Calculated properties

According to HISS, a P substitutional on S (3-fold site) in Al₅S₈ [F4̄3m] (1/32 substitution) has a density of states within about 0.4 eV of the Fermi level of 0.168 states/eV per atom. According to DFT (LDA), the (010) surface of Ni2AuAgSn4 [C2/m] (4.1 Å film) has a computed band gap of 0.0 eV. At the EAM (force field) level, the (100) surface of Cu₂Ag₂Co₃ [I4mm] (film 5.3 angstroms in thickness) shows a surface energy of 1.5 J/m2. According to HSEsol+SOC, Ga₂InTe₃ [Cm] has a computed band gap of 1.3 eV. At the vdW-DF3-opt2 level, the (010) surface of Sr2Cu [C2/m] (4.3 Å film) (remark: doubtful: it includes the strain energy of another functional's geometry) shows a surface energy of 0.6 J/m2. At the DFT (r2SCAN) level, CdPb₄TeSSe₃ [Pm] (remark: doubtful: it includes the strain energy of another functional's geometry) shows an energy of mixing from Pb4CdS2Se3 and Pb4CdTe2Se3 in the R3m structure of 9.599 meV/atom. At the hybrid DFT (HSE06) level, Hg substituting for Al (8-fold site) in Ca3Ag2Al9 [C2/m] (1 in 18) shows a substitution energy of -0.2 eV. According to DFT (PBEsol), B2 AlPd has a density of states within about 0.4 eV of the Fermi level of 0.322 states/eV per atom. At the DFT (r2SCAN) level, Zn₃BeSe₄ [I4̄2m] shows a volume of 21 Å³/atom. According to DFT (PBEsol), the (010) surface of Au₂CsP [Cmcm] (film 21.6 angstroms in thickness) has an ionization potential of 3.4 eV. At the LAK level, the neutral Si vacancy (next to 2 Si and 2 Sn) in Sn₅Ge₃Si₄ [P1] (supercell size: 24 atoms) shows a computed gap between filled and empty levels of 0.000 eV. At the DFT (PBEsol) level, Sn₅Sr [Immm] shows a density of states within about 0.2 eV of the Fermi level of 0.461 states/eV per atom. According to DFT (PBEsol), neutral C on the Si site (site 3 of 3) in ZrSi₂C₃ [Pmm2] (supercell size: 24 atoms) has a computed gap between filled and empty levels of 0.000 eV. At the r2SCAN+rVV10 level, Fe substituting for Nb in B-Nb2O5 [C2/c] (1 in 8) shows a net spin moment of the cell of 3 μB and a largest spin moment on one atom of 1.972 μB. According to DFT (r2SCAN), a Hg substitutional on Ga in GaInSe₃ [C2/m] (1/6 substitution) (remark: doubtful: the moment doesn't fit the electron count, so bands are partly filled on this k-mesh) has a net spin moment of the cell of 0.561 μB and a largest spin moment on one atom of 0.114 μB. According to r2SCAN+D3(BJ)-ATM, the (112̄0) surface of ordered Cd₀.₄Zn₀.₆Se [R3m] (film 6.1 angstroms in thickness) has an ionization potential of 5.9 eV.